Calculated properties

hexagonal close-packed Zn, +2.4% uniaxial strain along [11-20]
functional: DFT (PBEsol)
remark: doubtful: the k-mesh, or the interpolation on it, may be too coarse
unit-cell edge length c: 4.613 angstrom
density: 7.652 g/cm^3
average nearest-neighbour interatomic distance: 2.648 angstrom
shortest Zn–neighbor distance in the first coordination shell: 2.648 angstrom
first-shell Zn bond distance (max.): 2.782 angstrom
mean transverse strain ε_trans: -0.555 %
experiment: unstrained Zn (hcp, P63/mmc): a = 2.66, c = 4.96 Å, density = 7.14 g/cm³ (293 K)